Simulation summary

According to r2SCAN+rVV10, a ZrSe2 monolayer on a polar CuBiP2Se6 monolayer (√3×√3 on 1×1 cells, rotated by 30°, the polar layer strained to fit, the polar layer's dipole towards ZrSe2, which lies on its side with the Cu) (remark: not checked against measurements) has a computed VBM–CBM gap of 0.64 eV.
According to RPBE, Cl bound to a monovacancy in Fe (Im-3m, no. 229) (ferromagnetic, Cl next to 14 Fe) (remark: not checked against measurements; the small cell strains the interstitial, raising its energy) has an interstitial Cl–vacancy binding energy without zero-point correction (positive = attractive) of 4.13 eV and an E_bind(Cl_i–vacancy) incl. ZPE (attraction positive) of 4.18 eV.
At the HSE06 hybrid DFT level, the (Ga_Si + H_i) complex in 4H-SiC (4H polytype, charge -1, spin 1/2, on the quasi-cubic site of Si, about Cs symmetry, nucleus: Si with 4 C at 1.87 to 1.91 Å and 1 H at 1.95 Å, 1.95 Å from the atom with the most spin, mean of 2 alike) (remark: this charge is never the stable one) shows a Voronoi atomic spin population ρ of 0.014 electrons, a site-projected net spin of s character (PAW sphere) of 0.004 electrons, a Np↑ − Np↓ in the atom's PAW sphere of -0.005 electrons and a d-projected spin magnetization within the atom's PAW sphere of 0.013 electrons.
According to HSE06 on r2SCAN geometries, a Ga atom (with a share of the trapped electrons; neighbours O at 1.86, 1.97 and 1.98 Å; nearest metal Ga at 2.51 Å; 1.26 Å from the defect) at an O vacancy (charge 0; the missing O was bonded to 3 Ga; nearest metals Ga at 1.3 Å, Ga at 1.4 Å, Ga at 3.0 Å, Ga at 3.2 Å and Ga at 3.5 Å) in a-GaZnO (Ga:Zn = 5:1) (remark: such values missed their lab check; a learned potential made the glass; includes a lasting rearrangement of the glass) has a C_Q(⁷¹Ga) of 31.2 MHz and an electric-field-gradient (EFG) asymmetry η of 0.63.